DFT results

Task: estimate the rev-vdW-DF2 result for the reaction AlHF* → AlH* + F* on Al-terminated D023-ZrAl3(110) (remark: this method missed its lab check).
Answer: activation energy from the adsorbed reactant 0.44 eV

Q: What does r2SCAN give for B on Ge's site next to a vacancy of Ge in diamond-cubic Ge in Fd-3m (net spin 1 μB at charge -2 and 0 μB at charge -3) (remark: the pair isn't bound at some charges; less sure for a partly filled level; depends on the cell's size; one charge would lose its carrier to a band; such barriers missed their lab check, and real ones can be far lower)?
A: The classical e⁻ capture barrier (CCD curve crossing, q_initial = -2) is 0.05 eV, the Marcus-theory energy barrier to electron capture, initial charge -2 is 0.05 eV and the hole capture barrier from Marcus theory (initial charge state -3) is 1.23 eV.

Task: estimate the LAK on r2SCAN geometries result for an O atom (bonded to 1 In and 2 Ga at 1.85 to 2.15 Å) in amorphous In-Ga oxide (In:Ga = 1:5) (defect-free, quenched sample 7) (remark: such values missed their lab check; a learned potential made the glass).
Answer: electric quadrupole coupling constant C_Q of the O-17 nucleus 3.92 MHz

Q: What does DD-PBE0 give for Si self-diffusion in bulk diamond-cubic Si (q = 0 e) (remark: not checked against measurements)?
A: The Si self-interstitial formation energy is 3.82 eV.